First-principles data

BEEF-vdW predicts that Cr4Al2SiC in P-6m2 has a mean density of states in a window of roughly ±0.4 eV centred on E_F of 0.895 states/eV per atom, an electron spin polarization in an energy window around E_F of 6.50 % and a highest spin moment of any atom of 1.073 Bohr magnetons.